Calculated properties

Compound  Case  Theory  Remark  ¹⁷O quadrupole coupling constant (C_Q) [MHz]
non-crystalline InGaZnO₄  O atom (bonded to 2 In, 1 Ga and 1 Zn; 2.79 Å from the defect) at an O vacancy holding one H (charge +1; as H on metal; the missing O was bonded to 2 Ga and 1 Zn; nearest metals Ga at 1.8 Å, Zn at 2.0 Å, Ga at 2.8 Å, Zn at 3.2 Å and In at 3.3 Å)  HSE06 on r2SCAN geometries  such values missed their lab check; a learned potential made the glass  2.47